{"compound": "K2SbO2(PO4)", "space_group": "Pnma", "method": "r²SCAN+SOC", "spin splitting ΔEVB [meV]": 0.00, "valence-band spin-splitting coefficient α [eV Å]": 0.00, "conduction-band spin splitting [meV]": 0.00, "conduction band spin splitting parameter αc [eV Å]": 0.00}
{"compound": "CaMgSnO4", "space_group": "Imma", "method": "r²SCAN+SOC", "spin splitting ΔEVB [meV]": 0.00, "valence-band spin-splitting coefficient α [eV Å]": 0.00, "conduction-band spin splitting [meV]": 0.00, "conduction band spin splitting parameter αc [eV Å]": 0.00}
{"compound": "AcCrO4Br", "space_group": "C2/m", "method": "r²SCAN+SOC", "spin splitting ΔEVB [meV]": 0.00, "valence-band spin-splitting coefficient α [eV Å]": 0.00, "conduction-band spin splitting [meV]": 0.00, "conduction band spin splitting parameter αc [eV Å]": 0.00}
{"compound": "LiTlO", "space_group": "R-3m", "method": "r²SCAN+SOC", "spin splitting ΔEVB [meV]": 0.00, "valence-band spin-splitting coefficient α [eV Å]": 0.00, "conduction-band spin splitting [meV]": 0.00, "conduction band spin splitting parameter αc [eV Å]": 0.00}
{"compound": "TiGeO4", "space_group": "Cmmm", "method": "r²SCAN+SOC", "spin splitting ΔEVB [meV]": 0.00, "valence-band spin-splitting coefficient α [eV Å]": 0.00, "conduction-band spin splitting [meV]": 0.00, "conduction band spin splitting parameter αc [eV Å]": 0.00}
{"compound": "Sr4Th3ZrN8", "space_group": "R-3m", "method": "r²SCAN+SOC", "spin splitting ΔEVB [meV]": 0.00, "valence-band spin-splitting coefficient α [eV Å]": 0.00, "conduction-band spin splitting [meV]": 0.00, "conduction band spin splitting parameter αc [eV Å]": 0.00}
{"compound": "AcIBr2", "space_group": "Cmcm", "method": "r²SCAN+SOC", "spin splitting ΔEVB [meV]": 0.00, "valence-band spin-splitting coefficient α [eV Å]": 0.00, "conduction-band spin splitting [meV]": 0.00, "conduction band spin splitting parameter αc [eV Å]": 0.00}
{"compound": "Cs3Sn2(SO4)2Cl3", "space_group": "C2/m", "method": "r²SCAN+SOC", "spin splitting ΔEVB [meV]": 0.00, "valence-band spin-splitting coefficient α [eV Å]": 0.00, "conduction-band spin splitting [meV]": 0.00, "conduction band spin splitting parameter αc [eV Å]": 0.00}
{"compound": "CsAg2BrCl2", "space_group": "P2_1/m", "method": "r²SCAN+SOC", "spin splitting ΔEVB [meV]": 0.00, "valence-band spin-splitting coefficient α [eV Å]": 0.00, "conduction-band spin splitting [meV]": 0.00, "conduction band spin splitting parameter αc [eV Å]": 0.00}
{"compound": "Cs3ScAs2", "space_group": "Ibam", "method": "r²SCAN+SOC", "spin splitting ΔEVB [meV]": 0.00, "valence-band spin-splitting coefficient α [eV Å]": 0.00, "conduction-band spin splitting [meV]": 0.00, "conduction band spin splitting parameter αc [eV Å]": 0.00}
{"compound": "RbGaSn2F8", "space_group": "P-1", "method": "r²SCAN+SOC", "spin splitting ΔEVB [meV]": 0.00, "valence-band spin-splitting coefficient α [eV Å]": 0.00, "conduction-band spin splitting [meV]": 0.00, "conduction band spin splitting parameter αc [eV Å]": 0.00}
{"compound": "Rb4AuHBr2", "space_group": "P2/m", "method": "r²SCAN+SOC", "spin splitting ΔEVB [meV]": 0.00, "valence-band spin-splitting coefficient α [eV Å]": 0.00, "conduction-band spin splitting [meV]": 0.00, "conduction band spin splitting parameter αc [eV Å]": 0.00}
{"compound": "BaSO3", "space_group": "P21/m", "method": "r²SCAN+SOC", "spin splitting ΔEVB [meV]": 0.00, "valence-band spin-splitting coefficient α [eV Å]": 0.00, "conduction-band spin splitting [meV]": 0.00, "conduction band spin splitting parameter αc [eV Å]": 0.00}
{"compound": "Sr3As2", "space_group": "I-42d", "method": "r²SCAN+SOC", "spin splitting ΔEVB [meV]": 0.00, "conduction-band spin splitting [meV]": 0.00}
{"compound": "SrLaCuS3", "space_group": "Pnma", "method": "r²SCAN+SOC", "spin splitting ΔEVB [meV]": 0.00, "valence-band spin-splitting coefficient α [eV Å]": 0.00, "conduction-band spin splitting [meV]": 0.00, "conduction band spin splitting parameter αc [eV Å]": 0.00}
{"compound": "C30H32N2", "space_group": "P-1", "method": "r²SCAN+SOC", "spin splitting ΔEVB [meV]": 0.00, "valence-band spin-splitting coefficient α [eV Å]": 0.00, "conduction-band spin splitting [meV]": 0.00, "conduction band spin splitting parameter αc [eV Å]": 0.00}